Simulation summary

## Al3CuIrNiSc3 (No. 189)
PET-OMat-S (machine-learned potential) results
ΔEf: -0.67 eV/atom

## Ni3PdV2 (No. 123)
DFT (r2SCAN) results
ΔEf: -0.11 eV/atom

## ordered MnSe0.5Te0.5 (No. 156)
optB88-vdW results
remark: not the ground state
ΔEf: -0.10 eV/atom

## LiMg2AlSe4 (I-4)
SevenNet-l3i5 (machine-learned potential) results
ΔEf: -1.16 eV/atom

## HfZr2Ni4Ge4 (Immm)
PET-OMat-S (machine-learned potential) results
ΔEf: -0.69 eV/atom

## CaTiBr6 (R-3)
DFT-PBEsol results
ΔEf: -1.61 eV/atom

## Sb2TeZn (No. 160)
HSE06+D3(BJ) results
ΔEf: -0.14 eV/atom

## BiF6Rh (No. 148)
DFT (r2SCAN) results
remark: doubtful: it relaxed to a cell whose proportions differ from the given one's by over 8%
ΔEf: -2.17 eV/atom

## FeMg4Nb4Ni4Ru3 (No. 215)
rev-vdW-DF2 results
remark: doubtful: it includes the strain energy of another functional's geometry
ΔEf: -0.13 eV/atom

## C28H24N2O4S4 (No. 2)
r2SCAN+D3(BJ) results
remark: doubtful: the cell isn't fully relaxed
ΔEf: -0.18 eV/atom

## FeLa2O6Zn (No. 148)
DFT (r2SCAN) results
ΔEf: -2.72 eV/atom

## Nb6Ti7 (No. 166)
PET-OMat-S (machine-learned potential) results
ΔEf: 0.12 eV/atom

## GeW5 (No. 65)
SevenNet-l3i5 (machine-learned potential) results
ΔEf: 0.05 eV/atom

## Ti3SiO (Pm-3m)
DFT-PBEsol results
ΔEf: -1.35 eV/atom

## CmS2 (P21/m)
MS1 results
ΔEf: -1.60 eV/atom

## In7Bi3As2Sb2 (R3m)
MS-PBEl results
remark: doubtful: it includes the strain energy of another functional's geometry
ΔEf: -0.07 eV/atom

## BiLa4S4Sb (No. 123)
MACE-MPA-0 (machine-learned potential) results
ΔEf: -1.53 eV/atom

## ordered BiGaS1.5Te1.5 (No. 160)
rev-vdW-DF2 results
ΔEf: -0.30 eV/atom

## ScBi (Pm-3m)
mBEEF results
ΔEf: -0.50 eV/atom

## ZrInSn (Cmcm)
DFT (r2SCAN) results
ΔEf: -0.42 eV/atom

## beta-chromium(II) pyrophosphate
DFT (r2SCAN) results
ΔEf: -2.29 eV/atom

## ordered Sn0.5Si0.125Ge0.375 (No. 25)
DFT-PBEsol results
ΔEf: 0.09 eV/atom

## AlMn3 (No. 123)
DFT-PBEsol results
ΔEf: -0.13 eV/atom

## Au12Mn3Sc (No. 123)
MACE-MPA-0 (machine-learned potential) results
remark: not the ground state
ΔEf: -0.15 eV/atom

## Cd2O6PSb (No. 63)
BEEF-vdW results
remark: doubtful: it includes the strain energy of another functional's geometry
ΔEf: -1.66 eV/atom

## C2Ta3Ti (No. 12)
DFT-PBEsol results
ΔEf: -0.66 eV/atom

## GaIn6P2Sb5 (No. 160)
hybrid DFT (HSE06) results
remark: doubtful: it includes the strain energy of another functional's geometry
ΔEf: -0.18 eV/atom

## MoNi3Si5 (No. 156)
PET-OMat-S (machine-learned potential) results
ΔEf: -0.27 eV/atom

## Ba4I2PtTe (No. 10)
DFT-PBEsol results
ΔEf: -1.42 eV/atom

## LaPt2Zn2 (I4/mmm)
DFT (LDA) results
remark: doubtful: it includes the strain energy of another functional's geometry
ΔEf: -0.76 eV/atom

## Cu2PdSc2 (No. 139)
DFT-PBEsol results
ΔEf: -0.50 eV/atom

## B6Hf2Mg (No. 191)
TPSS results
ΔEf: -0.73 eV/atom